DFT results

GGA-PBEsol gives SnSrTiZrO6 (space group F-43m) a formation enthalpy of -2.85 eV/atom.
PBE+D3 gives ordered InGa<sub>0.5</sub>Al<sub>0.5</sub>S<sub>3</sub> (space group Cm, monoclinic) (remark: doubtful: it includes the strain energy of another functional's geometry) a formation enthalpy of -0.79 eV/atom.
GGA-PBE predicts that HfO<sub>9</sub>Sr<sub>3</sub>Zr<sub>2</sub> (space group P4/mmm, tetragonal) has a formation enthalpy of -3.31 eV/atom.
r2SCAN meta-GGA gives AgAlLi<sub>2</sub> (space group Fm-3m, cubic) a formation enthalpy of -0.12 eV/atom.
MACE-MPA-0 (machine-learned potential) gives O<sub>3</sub>Sn<sub>2</sub>Zn (space group Immm, orthorhombic) a formation enthalpy of -1.24 eV/atom.
r²SCAN+rVV10 predicts that SSeTi (space group P-3m1, trigonal) (remark: doubtful: it includes the strain energy of another functional's geometry) has a formation enthalpy of -1.29 eV/atom.
MACE-MPA-0 (machine-learned potential) gives NbO<sub>8</sub>Ti<sub>3</sub> (space group Pmm2, orthorhombic) a formation enthalpy of -3.05 eV/atom.
rVV10 predicts that Bi<sub>3</sub>GeInTe<sub>7</sub> (space group P3m1, trigonal) has a formation enthalpy of -0.20 eV/atom.
PBEsol+D3(BJ) gives diopside (CaMgSi2O6) (space group C2/c) (remark: doubtful: it includes the strain energy of another functional's geometry) a formation enthalpy of -3.03 eV/atom. Measurements on CaMgSi2O6 (C2/c) find a formation enthalpy of -3206.2 kJ/mol, or -3.323 eV/atom (diopside, 298 K).
GGA-PBE gives AsCaIn<sub>2</sub>P (space group P6<sub>3</sub>mc, hexagonal) a formation enthalpy of -0.61 eV/atom.
r2SCAN meta-GGA predicts that O<sub>6</sub>Pb<sub>2</sub>RuTi (space group I4/m, tetragonal) has a formation enthalpy of -1.84 eV/atom.
GGA-PBEsol predicts that AlGaS<sub>3</sub> (space group Pmn2<sub>1</sub>, orthorhombic) has a formation enthalpy of -0.75 eV/atom.
r2SCAN meta-GGA gives Cd<sub>4</sub>MgTe<sub>6</sub>Zn (space group Cm, monoclinic) a formation enthalpy of -0.64 eV/atom.
rSCAN gives Ag<sub>8</sub>S (space group Immm, orthorhombic) (started as Imm2) (remark: doubtful: it includes the strain energy of another functional's geometry) a formation enthalpy of 0.15 eV/atom.
r²SCAN+rVV10 gives PbSi6C (space group P1) (remark: doubtful: it includes the strain energy of another functional's geometry) a formation enthalpy of 0.30 eV/atom.
PET-OMat-S (machine-learned potential) gives FeGePdSi (space group P2<sub>1</sub>, monoclinic) a formation enthalpy of -0.28 eV/atom.
MACE-MPA-0 (machine-learned potential) predicts that NaLaPb2O6 (space group Amm2) has a formation enthalpy of -1.70 eV/atom.
GGA-PBE predicts that Ni<sub>8</sub>Ta<sub>9</sub>Ti<sub>13</sub> (space group R3m, rhombohedral) has a formation enthalpy of -0.07 eV/atom.
GGA-PBE gives Ga<sub>3</sub>In<sub>3</sub>O<sub>12</sub>W (space group R3, rhombohedral) a formation enthalpy of -1.73 eV/atom.
MACE-MPA-0 (machine-learned potential) predicts that FePd (space group R-3m) has a formation enthalpy of 0.01 eV/atom.
MACE-MPA-0+D3(BJ) (machine-learned potential) gives LaNO<sub>2</sub>Zr (space group Pmma, orthorhombic) a formation enthalpy of -2.79 eV/atom.
GGA-PBE predicts that C<sub>3</sub>SiSn<sub>4</sub> (space group P3m1, trigonal) (remark: doubtful: it includes the strain energy of another functional's geometry) has a formation enthalpy of 1.08 eV/atom.
optB88-vdW predicts that CdI2-type HfSe<sub>2</sub> has a formation enthalpy of -1.43 eV/atom.
GGA-PBE gives NiSiW (space group Amm2, orthorhombic) a formation enthalpy of -0.25 eV/atom.